{"compound": "trigonal ordered Cd0.5Zn0.5S", "space_group": "P3m1, trigonal", "method": "PBEsol+D3", "lowest Γ-point phonon frequency excluding acoustic modes (imaginary reported as negative) [cm^-1]": 51.10}
{"compound": "trigonal Ag2InSn", "space_group": "P3m1, trigonal", "method": "PET-MAD-S 1.6 (machine-learned potential)", "lowest Γ-point phonon frequency excluding acoustic modes (imaginary reported as negative) [cm^-1]": -27.77}
{"compound": "rock-salt PbSe", "space_group": "Fm-3m, cubic", "system": "(111) biaxial strain, ε = +2%", "method": "PET-OMAD-S (machine-learned potential)", "lowest Γ-point phonon frequency excluding acoustic modes (imaginary reported as negative) [cm^-1]": 36.86}
{"compound": "AuAg2Cl3", "space_group": "Cmcm", "method": "SevenNet-0 (machine-learned potential)", "remark": "doubtful: it relaxed to a cell whose proportions differ from the given one's by over 8%", "lowest Γ-point phonon frequency excluding acoustic modes (imaginary reported as negative) [cm^-1]": -97.10}
{"compound": "Pb3ZnS2Se2", "space_group": "I4/mmm", "method": "PET-OMAD-S (machine-learned potential)", "lowest Γ-point phonon frequency excluding acoustic modes (imaginary reported as negative) [cm^-1]": -93.28}
{"compound": "SnPbSi", "space_group": "P3m1", "method": "PET-MAD-S 1.6 (machine-learned potential)", "remark": "doubtful: it relaxed to a cell whose proportions differ from the given one's by over 8%", "lowest Γ-point phonon frequency excluding acoustic modes (imaginary reported as negative) [cm^-1]": 19.09}
{"compound": "trigonal HfTiCN", "space_group": "P3m1, trigonal", "method": "PET-OMAD-S (machine-learned potential)", "lowest Γ-point phonon frequency excluding acoustic modes (imaginary reported as negative) [cm^-1]": 194.8}
{"compound": "orthorhombic VWN2", "space_group": "Pmm2, orthorhombic", "method": "PBEsol", "lowest Γ-point phonon frequency excluding acoustic modes (imaginary reported as negative) [cm^-1]": 218.1}